First-principles data

r2SCAN meta-GGA gives La$_{3}$Pd$_{4}$Ge$_{2}$ (C2/m) a L* value of 74, a CIELAB a* of 7, a b* of 3 and a colour coordinate C* (CIELAB) of 8.
r2SCAN meta-GGA predicts that Y$_{4}$PSe$_{3}$ (I4/mmm) has an average QTAIM atomic volume of Y of 15.9 Å3, an average QTAIM atomic volume of P of 31.8 Å3 and an average QTAIM atomic volume of Se of 31.4 Å3.
HSE06 hybrid DFT predicts that TlBi(SO$_{4}$)$_{2}$ (R-3) has a calculated min. direct gap of 5.57 eV, a calculated band gap including spin-orbit coupling of 4.35 eV and a calculated smallest direct gap including spin–orbit coupling (SOC) of 4.35 eV.
HSE06 hybrid DFT predicts that Ni(NO3)2·4H2O (P-1) has a calculated band-gap energy of 5.18 eV.